Within r²SCAN+rVV10, F-43m TaRuSb(110) on P-4m2 InGaAs2(112) [zincblende (110)], fit 2 is found to have a separation work of 2.09 J/m2, a smallest cross-interface atomic separation of 2.48 Å and an interface dipole potential of 0.357 eV. a film of ScSi(010) on ZnSnAs2(110) was studied in r²SCAN+rVV10 (remark: this method failed a lab check: work of separation), where its separation work equals 1.42 J/m2.